DFT results

InGaZnO4 quenched into the amorphous state at 270 K ps⁻¹, O atom (bonded to 2 Ga and 2 Zn; to 2 Ga and 1 Zn without the defect; 2.56 Å from the defect) at an O vacancy holding one H (charge +1; as H on metal; the missing O was bonded to 1 In and 2 Ga; nearest metals Ga at 1.8 Å, Ga at 2.0 Å, In at 2.5 Å, In at 3.2 Å and Zn at 3.2 Å)
functional: LAK on r2SCAN geometries
remark: such values missed their lab check; a learned potential made the glass; includes a lasting rearrangement of the glass
¹⁷O quadrupolar coupling constant C_Q: 3.80 MHz